According to transition-state theory on r2SCAN+rVV10 (no better than guessing on published processes), the initial uptake of HfCl4 after the inhibitor trimethoxy(propyl)silane (100 Pa; a layer with a one-molecule gap in each cell wherever it stays) on bare Cu(111) versus amorphous Ta2O5 with 4.7 OH per nm² (precursor at 10 Pa) (remark: this method missed its lab check on sticking probabilities; first steps on ideal surfaces, not a film's selectivity; one patch of a glass that a learned potential made; the limits are for a further step that takes 1 s or no time; the slab has a lower form; this approach missed its lab check on selectivity; uptake on Ta2O5 may be too high) has a lower limit of log10 of the uptake rate on Cu(111) over that on Ta2O5 (150 °C) of -3.0, a lower limit of log10 of the uptake rate on Cu(111) over that on Ta2O5 (250 °C) of -5.5, a upper limit of log10 of the uptake rate on Cu(111) over that on Ta2O5 (150 °C) of 0.0 and a upper limit of log10 of the uptake rate on Cu(111) over that on Ta2O5 (250 °C) of 0.0.